DFT results

Q: What does r2SCAN+U give for Co1 Li2 Ni1 O4 (P2/c, No. 13)?
A: The highest magnetic moment on any atom is 0.99 μB, the magnetisation μ0M is 0.00 T and the energy change from FM to the most stable non-FM ordering is -5 meV per magnetic atom.

Q: What does r2SCAN+rVV10 give for 2H-NbSe2 (remark: the magnetic order is undecided)?
A: The highest magnetic moment on any atom is 0.52 μB, the magnetisation μ0M is 0.15 T, the absolute value of the spin polarization at EF is 62 % and the energy change from FM to the most stable non-FM ordering is 3.3 meV per magnetic atom.

Q: What does r²SCAN give for Cd1 Ga1 Ni3 S2 (R-3m, No. 166)?
A: The highest magnetic moment on any atom is 0.29 μB, the magnetisation μ0M is 0.00 T, the absolute value of the spin polarization at EF is 0.0 % and the energy change from FM to the most stable non-FM ordering is -8.1 meV per magnetic atom.

Task: estimate the r²SCAN result for Ba2BiPtO6 (Fm-3m).
Answer: highest magnetic moment on any atom 0.21 μB, magnetisation μ0M 0.05 T, absolute value of the spin polarization at EF 65 % and energy change from FM to the most stable non-FM ordering 13 meV per magnetic atom

Q: What does r²SCAN give for Fe1 Ni1 Pt3 Y1 (P-6m2, No. 187)?
A: The highest magnetic moment on any atom is 3.26 μB, the magnetisation μ0M is 0.46 T, the absolute value of the spin polarization at EF is 24 % and the energy change from FM to the most stable non-FM ordering is 8.4 meV per magnetic atom.

Task: estimate the r²SCAN result for Co1 Mo1 P1 (Pnma, No. 62).
Answer: highest magnetic moment on any atom 0.38 μB, magnetisation μ0M 0.04 T, absolute value of the spin polarization at EF 38 % and energy change from FM to the most stable non-FM ordering 3 meV per magnetic atom

Q: What does r²SCAN give for Ir6 Ni1 Rh1 (Fm-3m, No. 225)?
A: The highest magnetic moment on any atom is 1.13 μB, the magnetisation μ0M is 0.28 T, the absolute value of the spin polarization at EF is 10 % and the energy change from FM to the most stable non-FM ordering is 187 meV per magnetic atom.

Task: estimate the r²SCAN result for Al1 Mo1 Os2 (Fm-3m, No. 225).
Answer: highest magnetic moment on any atom 0.38 μB, magnetisation μ0M 0.00 T, absolute value of the spin polarization at EF 0.0 % and energy change from FM to the most stable non-FM ordering -7 meV per magnetic atom